DFT results

## alpha-SmB3O6
DFT-r2SCAN results
energy separation between the two highest valence bands: 0.12 eV

## C7H8AgN3O4 (#2)
r2SCAN+rVV10 results
energy separation between the two highest valence bands: 0.11 eV

## K3NaCe3S8 (R-3m)
r2SCAN+rVV10 results
energy separation between the two highest valence bands: 0.00 eV

## NH4CuWSe4 (#1)
r2SCAN+rVV10 results
energy separation between the two highest valence bands: 0.23 eV

## KNaSnS3 (#63)
r2SCAN+rVV10 results
energy separation between the two highest valence bands: 0.00 eV

## Nd2OSeF2 (P63/m)
DFT-r2SCAN results
energy separation between the two highest valence bands: 0.00 eV

## BaSeS3 (#11)
r2SCAN+rVV10 results
energy separation between the two highest valence bands: 0.15 eV

## BaMgBe2F8 (#12)
DFT-r2SCAN results
energy separation between the two highest valence bands: 0.15 eV

## CsK2ScCl6 (#146)
r2SCAN+rVV10 results
energy separation between the two highest valence bands: 0.01 eV

## CdC7H2O6·3H2O (#1)
DFT-r2SCAN results
energy separation between the two highest valence bands: 0.14 eV

## YCuTe2 (#156)
r2SCAN+rVV10 results
energy separation between the two highest valence bands: 0.00 eV

## Rb6ZnCl8 (#148)
r2SCAN+rVV10 results
energy separation between the two highest valence bands: 0.00 eV

## Ca2Ga2O2Se3 (#164)
r2SCAN+rVV10 results
energy separation between the two highest valence bands: 0.00 eV

## Sr2GeO4 (I4/mmm)
DFT-r2SCAN results
energy separation between the two highest valence bands: 0.02 eV

## Cs2TlIF2 (#123)
r2SCAN+rVV10 results
energy separation between the two highest valence bands: 2.18 eV

## Rb3NbS4 (Pnma)
r2SCAN+rVV10 results
energy separation between the two highest valence bands: 0.00 eV

## Na2HoErS4 (#10)
DFT-r2SCAN results
energy separation between the two highest valence bands: 0.00 eV

## Cs2HfS3 (#63)
r2SCAN+rVV10 results
energy separation between the two highest valence bands: 0.05 eV

## Rb2CdThS4 (#10)
r2SCAN+rVV10 results
energy separation between the two highest valence bands: 0.32 eV

## CsCaAs (#129)
r2SCAN+rVV10 results
energy separation between the two highest valence bands: 0.00 eV

## Ba2HfSnO6 (#225)
DFT-r2SCAN results
energy separation between the two highest valence bands: 0.00 eV

## C4H4Li2O6 (#14)
r2SCAN+rVV10 results
energy separation between the two highest valence bands: 0.00 eV

## Ra3HfSn2O9 (#164)
DFT-r2SCAN results
energy separation between the two highest valence bands: 0.00 eV

## Rb8O3F2 (C2/m)
r2SCAN+rVV10 results
energy separation between the two highest valence bands: 0.00 eV

## TlV3O6(SeO3)2 (#173)
r2SCAN+rVV10 results
energy separation between the two highest valence bands: 0.00 eV

## C9H10N4O3 (P-1)
r2SCAN+rVV10 results
energy separation between the two highest valence bands: 0.08 eV

## Cs2BaPa2O7 (#139)
DFT-r2SCAN results
energy separation between the two highest valence bands: 0.10 eV

## La5AgTe8 (I-4)
r2SCAN+rVV10 results
energy separation between the two highest valence bands: 0.00 eV

## NaMoO3F (#11)
DFT-r2SCAN results
energy separation between the two highest valence bands: 0.00 eV

## Sr3AsP2 (#189)
r2SCAN+rVV10 results
energy separation between the two highest valence bands: 0.00 eV

## Cs2GeOSeS (#12)
r2SCAN+rVV10 results
energy separation between the two highest valence bands: 0.06 eV

## Ba4PaIr3O12 (#166)
DFT-r2SCAN results
energy separation between the two highest valence bands: 0.16 eV